DFT results

## WO3 [P4/nmm]
DFT-PBE results
remark: doubtful
lowest optical phonon frequency at Γ (imaginary shown as negative): -162.0 cm-1

## Cr-Pt-Pd-Ni compound CrPtPdNi [Cmmm, no. 65]
PET-OMat-S (machine-learned potential) results
lowest optical phonon frequency at Γ (imaginary shown as negative): 75.72 cm-1

## tetragonal barium metatitanate [P4mm, no. 99], +0.8% isotropic strain within the (100) plane
DFT-PBEsol results
lowest optical phonon frequency at Γ (imaginary shown as negative): -157.6 cm-1

## Ti3CuAl2 [P2/m]
MACE-MPA-0 (machine-learned potential) results
lowest optical phonon frequency at Γ (imaginary shown as negative): 107.7 cm-1

## wurtzite gallium monophosphide
DFT-PBEsol results
lowest optical phonon frequency at Γ (imaginary shown as negative): 73.32 cm-1

## LiCuS [F-43m], at 8 GPa
PBEsol+U results
lowest optical phonon frequency at Γ (imaginary shown as negative): 226.6 cm-1
direction-averaged optical dielectric constant: 6.423

## Ca3CTe [Pm-3m, no. 221]
DFT-PBEsol results
lowest optical phonon frequency at Γ (imaginary shown as negative): 74.21 cm-1

## strontium magnesium tungstate (Sr2MgWO6) [I4/m, no. 87], +2% isotropic strain within the (001) plane
DFT-r2SCAN results
lowest optical phonon frequency at Γ (imaginary shown as negative): -67.50 cm-1

## cubic lanthanum sesquioxide
DFT-PBEsol results
lowest optical phonon frequency at Γ (imaginary shown as negative): 75.45 cm-1

## 2H-carborundum [P63mc, no. 186]
DFT-PBEsol results
lowest optical phonon frequency at Γ (imaginary shown as negative): 253.4 cm-1
direction-averaged optical dielectric constant: 7.156
experiment: electronic permittivity 6.51 (2H, in the basal plane)

## Nb-Mo compound NbMo [Cmmm, no. 65], at 8 gigapascals
DFT-PBEsol results
lowest optical phonon frequency at Γ (imaginary shown as negative): 201.2 cm-1

## SrGa2 [P6/mmm], -1.5% uniaxial strain along [1-100]
optB88-vdW results
lowest optical phonon frequency at Γ (imaginary shown as negative): 79.20 cm-1

## ordered W0.25Mo0.75S2 [Imm2, no. 44]
PET-OMat-S+D3(BJ) (machine-learned potential) results
lowest optical phonon frequency at Γ (imaginary shown as negative): 26.18 cm-1

## Mo3CrN4 [P-3m1]
DFT-PBEsol results
lowest optical phonon frequency at Γ (imaginary shown as negative): 141.1 cm-1

## fluorite-type Al2Cu [Fm-3m], +1.5% biaxial strain in the (001) plane
PET-OMat-S (machine-learned potential) results
lowest optical phonon frequency at Γ (imaginary shown as negative): 247.3 cm-1

## InAlAsSb [Pmm2, no. 25]
DFT-PBE results
lowest optical phonon frequency at Γ (imaginary shown as negative): 58.61 cm-1

## Mg-Li compound MgLi2 [Fd-3m, no. 227], +2% isotropic strain within the (001) plane
DFT-r2SCAN results
lowest optical phonon frequency at Γ (imaginary shown as negative): -34.57 cm-1

## rock-salt ScSb [Fm-3m], +2% uniaxial strain along [001]
revPBE results
lowest optical phonon frequency at Γ (imaginary shown as negative): 176.5 cm-1

## AgPdAl2 [Fm-3m], on the lattice of LiPdAl2
DFT-PBE results
lowest optical phonon frequency at Γ (imaginary shown as negative): 128.4 cm-1

## niobium(IV) selenide (NbSe2), two-dimensional (2D) nanosheet, biaxially strained in plane by +1%
DFT-PBEsol results
lowest optical phonon frequency at Γ (imaginary shown as negative): 127.5 cm-1

## hexagonal gallium mononitride
DFT-PBE results
lowest optical phonon frequency at Γ (imaginary shown as negative): 137.5 cm-1
direction-averaged optical dielectric constant: 6.013
experiment: electronic permittivity 5.35

## titanium monosilicide (TiSi) [Cmmm, no. 65], +1.12% shear, axes [010] and [001]
DFT (LDA) results
lowest optical phonon frequency at Γ (imaginary shown as negative): 132.4 cm-1

## Ti4CP [I-4m2, no. 119]
SevenNet-l3i5 (machine-learned potential) results
lowest optical phonon frequency at Γ (imaginary shown as negative): 113.4 cm-1

## MgCd2S2Se [P3m1, no. 156]
DFT-PBEsol results
lowest optical phonon frequency at Γ (imaginary shown as negative): 34.29 cm-1